Q: What does r2SCAN meta-GGA give for the Mn$_2$NiSn (331) surface (F-43m, No. 216)?
A: The E$_{surf}$ is 1.14 J m-2.

Q: What does r2SCAN meta-GGA give for the Li$_5$MgMn$_2$N$_3$S (010) surface (Pc, No. 7) (remark: may be polar)?
A: The E$_{surf}$ is 0.99 J m-2.

Q: What does r2SCAN meta-GGA give for the (312) surface of CuSi2N3 (Imm2)?
A: The E$_{surf}$ is 2.23 J m-2.

Q: What does r2SCAN meta-GGA give for the Cr$_6$PdGa$_4$ (010) surface (Cmc2$_1$, No. 36)?
A: The E$_{surf}$ is 2.07 J m-2.

Q: What does r2SCAN meta-GGA give for the OsCu$_2$Zn$_3$ (110) surface (Cmmm, No. 65)?
A: The E$_{surf}$ is 1.77 J m-2.

Q: What does r2SCAN meta-GGA give for the Th$_2$Fe$_9$Si (01-11) surface (P3m1, No. 156)?
A: The E$_{surf}$ is 1.94 J m-2.

Task: estimate the r2SCAN meta-GGA result for the (010) surface of PtWO4 (Cmmm).
Answer: E$_{surf}$ 0.04 J m-2

Q: What does r2SCAN meta-GGA give for the Be$_{13}$C$_5$N$_2$ (103) surface (I-4m2, No. 119)?
A: The E$_{surf}$ is 1.91 J m-2.

Task: estimate the r2SCAN meta-GGA result for the TiW$_4$Si$_3$ (411) surface (I4/mcm, No. 140).
Answer: E$_{surf}$ 2.64 J m-2

Task: estimate the r²SCAN+rVV10 result for the NaBiTc$_2$O$_6$ (120) surface (Pmn2$_1$, No. 31).
Answer: E$_{surf}$ 1.50 J m-2

Q: What does r2SCAN meta-GGA give for the Cm$_6$NiSb$_2$ (100) surface (Immm, No. 71)?
A: The E$_{surf}$ is 0.68 J m-2.

Task: estimate the r2SCAN meta-GGA result for the Sr$_2$Al$_2$TiO$_7$ (101) surface (P-42$_1$m, No. 113).
Answer: E$_{surf}$ 1.02 J m-2

Q: What does r2SCAN meta-GGA give for the LiSi$_2$N$_3$ (11-20) surface (P6$_1$, No. 169)?
A: The E$_{surf}$ is 2.36 J m-2.

Task: estimate the r²SCAN+D4 result for the arsenic selenide (201) surface (C2/m, No. 12).
Answer: E$_{surf}$ 0.19 J m-2

Task: estimate the r²SCAN+rVV10 result for the sulfur (01-12) surface (R-3, No. 148).
Answer: E$_{surf}$ 0.16 J m-2

Task: estimate the r2SCAN meta-GGA result for the ScGaAl$_2$O$_6$ (01-12) surface (R3, No. 146).
Answer: E$_{surf}$ 1.61 J m-2